Formula, Symmetry, Method, Remark, Highest-frequency Γ mode without LO–TO splitting [cm-1]
tetragonal Sc4PdHg, No. 123, DFT-r2SCAN, without LO-TO splitting, 228